Computed values

Task: estimate the AM05 result for Pb<sub>6</sub>S<sub>5</sub>Te (C2/m) (remark: doubtful).
Answer: orientationally averaged effective hole mass (harmonic average) 0.133 m_0

Q: What does DFT (r2SCAN) give for neutral antisite Ti on the Ga sublattice (Ti<sub>Ga</sub>) in GaRu<sub>3</sub>Ti<sub>2</sub> (P-3m1) (36-atom cell)?
A: The maximum atomic displacement in the host lattice is 0.061 angstrom.